DFT results

BaMgAg2In2 (P-3m1) by r²SCAN → calculated energy gap 0.0 eV
iron(III) tantalate (FeTaO₄) (I4̄m2, tetragonal), under biaxial strain of -3.6% in the (001) plane by HSE06 → longest Ta bond length in the first coordination shell 2.024 Å, out-of-plane strain ε⊥ for the (001) orientation 5.656 %
VCu4 (C2/m) by PBEsol (remark: not the ground state) → density of states within about 0.4 eV of the Fermi energy 0.759 states/eV per atom, shear modulus (VRH average) 60.46 GPa, Young's modulus E in the Hill approximation 161.7 GPa, Γ-point frequency of the computational cell's topmost phonon branch 275.5 1/cm, largest local magnetic moment (spin contribution) 1.222 μB, Hill-averaged Poisson ratio 0.337
MgCdAl4O8 (F-43m) by PBEsol → lowest zone-center optical phonon frequency (negative if imaginary) 161.2 1/cm, ε∞ (isotropic average) 3.427, long-wavelength index of refraction (isotropic average) 1.851, birefringence (ne − no) 0.000
ScTiP₂ (I4₁/amd, tetragonal), with the lattice vectors of ScHfP₂ by PBEsol → e-ph resistivity at 300 K (I ∥ ab) 45.11 micro-ohm cm, c-axis resistivity due to electron-phonon scattering at 300 K 62.47 micro-ohm cm, electron-phonon coupling parameter 0.493, electronic MFP λe (T = 300 K) 3.386 nm
MnNi2CuN (P4/mmm) by PBEsol (remark: not the ground state) → density of states within about 0.2 eV of the Fermi energy 0.832 states/eV per atom, spin polarization around the Fermi energy -8.49 %, shear modulus (VRH average) 65.40 GPa, Young's modulus E in the Hill approximation 174.0 GPa, stiffness matrix element C11 371.9 GPa, stiffness matrix element C12 137.0 GPa
ScCuSi (P63/mmc), -1.6% biaxial strain in the (0001) plane by PBEsol → calculated energy gap 0.0 eV
ordered MoSe₁.₅Te₀.₅ (P6̄m2, hexagonal) by LDA (remark: doubtful) → me* 0.59 m0
trichromium silicide (Cr₃Si) (Fm3̄m, cubic), uniaxially strained by +1.6% along [001], zero transverse strain by r²SCAN (remark: doubtful) → density of states within about 0.2 eV of the Fermi energy 0.673 states/eV per atom, mean Fermi velocity ⟨vF⟩ 2.490 10⁵ m/s, spin polarization around the Fermi energy -99.98 %, largest local magnetic moment (spin contribution) 2.225 μB, energy relative to the unstrained structure 2.113 meV per atom, stress along the uniaxial loading direction (positive for tension) 2.990 GPa
Ag2SO2 (Fdd2) by PBEsol → formation enthalpy 0.1 eV/atom
AgInGa₄S₄Se₄ (P4̄2m, tetragonal), under +2.25% shear between [110] and [001] by PET-OMAD-S (machine-learned potential) (remark: without LO-TO splitting) → maximum zone-center phonon frequency (no LO-TO splitting) 328 1/cm
Ca₃SeC₃ (P6̄m2, hexagonal) by PBEsol → formation enthalpy -0.6 eV/atom
Hg₃Sb₂AsP₃ (P31m, trigonal) by rVV10 → density of states within about 0.4 eV of the Fermi energy 0.157 states/eV per atom, shear modulus (VRH average) 8.44 GPa, Young's modulus E in the Hill approximation 22.44 GPa, Γ-point frequency of the computational cell's topmost phonon branch 351.9 1/cm, mixing enthalpy with respect to P3m1 HgAsP and P3m1 HgSbP 3.816 meV per atom, Hill-averaged Poisson ratio 0.329
ScMgPd6 (P4/mmm) by r²SCAN → e-ph resistivity at 300 K (I ∥ ab) 14.79 micro-ohm cm, c-axis resistivity due to electron-phonon scattering at 300 K 16.30 micro-ohm cm, electron-phonon coupling parameter 0.339, electronic MFP λe (T = 300 K) 9.279 nm
Mg₃AlGaS₆ (R3m, rhombohedral) by OFR2 → me* 0.38 m0
ordered Cd₀.₂₅Zn₀.₇₅Se₀.₇₅Te₀.₂₅ (P3m1, trigonal), uniaxial [112̄0] strain of -0.75% by Stillinger-Weber (force field) → average volume per atom 25 Å³ per atom
PdMn₇ (Fm3̄m, cubic), under biaxial strain of -2% in the (001) plane by PBEsol (remark: doubtful) → average volume per atom 11 Å³ per atom
Rb₄OBr₂ (I4/mmm, tetragonal) by r²SCAN → lowest zone-center optical phonon frequency (negative if imaginary) 27.60 1/cm
strontium iodide (SrI₂) (R3̄m, rhombohedral) by HSE06 → calculated energy gap 4.6 eV
MgPt₄ZnSb (P4/mmm, tetragonal) by PET-OMat-S (machine-learned potential) (remark: without LO-TO splitting) → maximum zone-center phonon frequency (no LO-TO splitting) 300 1/cm
PtSn (P63/mmc), on the lattice of TiSn by HSE06 (remark: without LO-TO splitting) → maximum zone-center phonon frequency (no LO-TO splitting) 140 1/cm
MgAuPdZn (F4̄3m, cubic) by MACE-MPA-0 (machine-learned potential) (remark: without LO-TO splitting) → maximum zone-center phonon frequency (no LO-TO splitting) 236 1/cm
chalcopyrite BeSnP₂ by PBEsol (remark: without LO-TO splitting) → maximum zone-center phonon frequency (no LO-TO splitting) 593 1/cm
PdCuIn₂ (Fm3̄m, cubic) by PBEsol → average volume per atom 17 Å³ per atom
ordered MgS₀.₂₅Te₀.₇₅ (Amm2, orthorhombic) by HISS → calculated energy gap 2.8 eV
CuSb₂ (Pnnm, orthorhombic) by LDA (remark: doubtful: it includes the strain energy of another functional's geometry) → formation enthalpy 0.1 eV/atom
Mn2CoAl3 (P4/mmm) by r²SCAN+SOC → density of states within about 0.2 eV of the Fermi energy 0.399 states/eV per atom, largest local magnetic moment (spin contribution) 2.872 μB, largest absolute orbital contribution to an atom's magnetic moment 0.014 μB
TaRhIrAl (Pmmm) by HSEsol → density of states within about 0.2 eV of the Fermi energy 0.441 states/eV per atom, mean Fermi velocity ⟨vF⟩ 5.382 10⁵ m/s
ordered Ba₃In₀.₅Ga₀.₅O₅ (I4̄2m, tetragonal), +3% biaxial strain in (001), no Poisson relaxation by OFR2 → density of states within about 0.4 eV of the Fermi energy 1.153 states/eV per atom
MgHfNi₂ (Fm3̄m, cubic) by SevenNet-0 (machine-learned potential) → formation enthalpy -0.4 eV/atom
MnCo5Sb (P4/mmm) by PBEsol (remark: doubtful: the cells may be in different spin or electronic states, so their differences needn't come from the stated change) → magnetic moment 0.0 μB per atom
cesium hexafluoroiodate(V) (CsIF₆) (R3̄, rhombohedral), under biaxial strain of -2% in the (101̄0) plane by evGW0@r²SCAN → calculated minimum vertical band gap 7.317 eV